Computed values

formula & symmetry & case & method & result \\
\hline
rhombohedral CoNiSi4 & R-3m, no. 166 & - & SevenNet-0 (machine-learned potential) & volume 13.1 Å³/atom \\
monoclinic ZrTiO4 (zirconium titanate) & P2/c, no. 13 & (001) surface, 12.7 Å film & LDA & electron affinity 4.27 eV \\